{"compound": "Ge3SiC", "space_group": "Cm", "system": "B substituting for C (next to 3 Ge and 1 Si), 1 in 6", "method": "PET-OMat-S (machine-learned potential)", "energy of substitution [eV]": -0.97}
{"compound": "rock-salt InN", "space_group": "Fm-3m", "system": "Te substituting for In, 1 in 16", "method": "HSE06", "remark": "doubtful: it includes the strain energy of another functional's geometry", "energy of substitution [eV]": 3.56}
{"compound": "GeNaSb", "space_group": "P63mc", "system": "Si replacing Sb (Si_Sb), site fraction 1/8", "method": "PBEsol+D3(BJ)", "remark": "doubtful: it includes the strain energy of another functional's geometry", "energy of substitution [eV]": 0.48}
{"compound": "Ga2HfTi", "space_group": "P4/mmm", "system": "Mo replacing Hf (Mo_Hf), site fraction 1/8", "method": "PBEsol", "energy of substitution [eV]": 0.70}
{"compound": "barium titanate", "space_group": "C2221", "system": "Pt replacing Ti (Pt_Ti) (site 1 of 2), site fraction 1/6", "method": "SevenNet-0 (machine-learned potential)", "energy of substitution [eV]": 7.85}
{"compound": "A15 Nb3Pt", "space_group": "Pm-3n", "system": "Hf substituting for Nb, 1 in 24", "method": "r2SCAN", "energy of substitution [eV]": -0.41}
{"compound": "MoSi2-type PdTi2", "system": "Cd replacing Ti (Cd_Ti), site fraction 1/18", "method": "HSE06", "remark": "doubtful: it includes the strain energy of another functional's geometry", "energy of substitution [eV]": 1.05}
{"compound": "Ag2HgGeS2Te2", "space_group": "Fmm2", "system": "Sb substituting for Te, 1 in 8", "method": "HSE06", "energy of substitution [eV]": 0.94}
{"compound": "Mn5Si3-type Zr5Si3", "space_group": "P63/mcm", "system": "Ca substituting for Zr (15-fold site), 1 in 20", "method": "r2SCAN", "energy of substitution [eV]": 1.34}
{"compound": "bismuth germanate", "space_group": "I-43d", "system": "Ag replacing Ge (Ag_Ge), site fraction 1/6", "method": "LDA", "remark": "doubtful: it includes the strain energy of another functional's geometry", "energy of substitution [eV]": 7.23}
{"compound": "AsSc2Te", "space_group": "R-3m", "system": "Se replacing Te (Se_Te), site fraction 1/7", "method": "PET-OMat-S (machine-learned potential)", "energy of substitution [eV]": -0.73}
{"compound": "As2GeTe4", "space_group": "R-3m", "system": "C replacing As (C_As), site fraction 1/8", "method": "PET-OMat-S (machine-learned potential)", "remark": "doubtful: it includes the strain energy of another functional's geometry", "energy of substitution [eV]": 3.37}
{"compound": "Ca3MgPd8", "space_group": "R3m", "system": "Ti replacing Ca (Ti_Ca) (next to 3 Ca, 1 Mg and 12 Pd), site fraction 1/12", "method": "r2SCAN", "energy of substitution [eV]": 1.56}
{"compound": "InN6Sc2Y3", "space_group": "C2", "system": "Ca replacing Y (Ca_Y) (site 1 of 3), site fraction 1/9", "method": "AM05", "remark": "doubtful: it includes the strain energy of another functional's geometry", "energy of substitution [eV]": 2.50}
{"compound": "hexagonal GaO3Y", "space_group": "P63cm", "system": "Cu replacing Ga (Cu_Ga), site fraction 1/6", "method": "LDA", "remark": "doubtful: it includes the strain energy of another functional's geometry", "energy of substitution [eV]": 4.11}
{"compound": "Na5NpO6", "space_group": "C2/m", "system": "F replacing O (F_O) (site 1 of 2), site fraction 1/18", "method": "r2SCAN", "energy of substitution [eV]": -2.58}